Simulation summary

Q: What does r²SCAN+rVV10 give for layered hexagonal AlN (constrained planar) with 33.3% of the cations replaced by Sc in complete columns along the c axis (no external stress, supercell composition Al32Sc16N48)?
A: The Bader charge of Al (average) is 2.51 e, the Bader charge of Sc (average) is 1.89 e and the Bader charge of N (average) is -2.30 e.

Q: What does r²SCAN+rVV10 give for antipolar Pbca ZrO2 co-doped with 12.5% Al and 6.25% Si on the cation sublattice and charge-compensated by 3.12% vacancies on the O sublattice (relaxed lattice parameters and positions (zero stress), one Zr26Al4Si2O62 SQS, no configurational averaging)?
A: The Bader charge of Al (average) is 2.60 e, the Bader charge of Zr (average) is 2.68 e, the Bader charge of Si (average) is 3.30 e and the Bader charge of O (average) is -1.40 e.

Task: estimate the r²SCAN+rVV10 result for wurtzite Al0.75Sc0.25N with La on 8.33% of the cation sites ((0001) film at +1% biaxial strain, one quasi-random Al32Sc12La4N48 cell).
Answer: Bader charge of Al (average) 2.48 e, Bader charge of La (average) 1.80 e, Bader charge of Sc (average) 1.89 e and Bader charge of N (average) -2.28 e

Q: What does r²SCAN+rVV10 give for rock salt Al0.75Sc0.25N with Zn on 18.8% of the cation sites and compensating vacancies on 6.25% of the N sites (stress-free, one quasi-random Al27Sc12Zn9N45 cell)?
A: The Bader charge of Al (average) is 2.51 e, the Bader charge of Sc (average) is 1.89 e, the Bader charge of Zn (average) is 1.08 e and the Bader charge of N (average) is -2.23 e.

Q: What does r2SCAN give for a random wurtzite Ga0.5Al0.5N alloy?
A: The average Bader charge on Al is 2.50 e, the average Bader charge on Ga is 1.66 e and the average Bader charge on N is -2.08 e.

Task: estimate the r²SCAN+rVV10 result for La-doped rocksalt Al0.83Sc0.17N with 2.08% of the cation sites substituted (relaxed lattice parameters and positions (zero stress), one Al39Sc8LaN48 SQS, no configurational averaging).
Answer: Bader charge of Al (average) 2.53 e, Bader charge of Sc (average) 1.89 e, Bader charge of La (average) 1.74 e and Bader charge of N (average) -2.41 e

Q: What does r²SCAN+rVV10 give for the polar Pca2₁ phase of Hf0.5Zr0.5O2 with 18.8 cat.% Al and compensating vacancies on 4.69% of O sites (relaxed lattice parameters and positions (zero stress), one Hf13Zr13Al6O61 SQS, no configurational averaging)?
A: The Bader charge of Al (average) is 2.58 e, the Bader charge of Hf (average) is 2.71 e, the Bader charge of Zr (average) is 2.69 e and the Bader charge of O (average) is -1.41 e.

Task: estimate the r²SCAN+rVV10 result for indium-doped Al0.83Sc0.17N, hexagonal BN-like polymorph with planarity enforced, 2.08% cation-site doping (relaxed lattice parameters and positions (zero stress), one Al39Sc8InN48 SQS, no configurational averaging).
Answer: Bader charge of Al (average) 2.52 e, Bader charge of In (average) 1.66 e, Bader charge of Sc (average) 1.88 e and Bader charge of N (average) -2.39 e

Task: estimate the r²SCAN+rVV10 result for wurtzite AlN with 16.7% Ca and 16.7% Sn on the cation sublattice (relaxed lattice parameters and positions (zero stress), one Al32Ca8Sn8N48 SQS, no configurational averaging).
Answer: Bader charge of Al (average) 2.49 e, Bader charge of Ca (average) 1.44 e, Bader charge of Sn (average) 1.99 e and Bader charge of N (average) -2.23 e

Task: estimate the r²SCAN+rVV10 result for the polar Pca2₁ phase of Hf0.5Zr0.5O2 with 6.25 cat.% Al and compensating vacancies on 1.56% of O sites ((001) growth plane, +2% biaxial strain, disorder represented by a single quasi-random Hf15Zr15Al2O63 supercell).
Answer: Bader charge of Al (average) 2.59 e, Bader charge of Hf (average) 2.73 e, Bader charge of Zr (average) 2.69 e and Bader charge of O (average) -1.37 e

Task: estimate the r²SCAN+rVV10 result for sphalerite-type AlN with Ca and Ta occupying 25% and 12.5% of the cation sublattice, respectively (relaxed lattice parameters and positions (zero stress), one Al30Ca12Ta6N48 SQS, no configurational averaging).
Answer: Bader charge of Al (average) 2.48 e, Bader charge of Ta (average) 2.45 e, Bader charge of Ca (average) 1.44 e and Bader charge of N (average) -2.21 e

Q: What does r²SCAN+rVV10 give for h-BN-like bulk AlN (layers kept flat) with 16.7 cat.% Sc filling consecutive basal planes one at a time (no external stress, supercell composition Al40Sc8N48)?
A: The Bader charge of Al (average) is 2.52 e, the Bader charge of Sc (average) is 1.87 e and the Bader charge of N (average) is -2.41 e.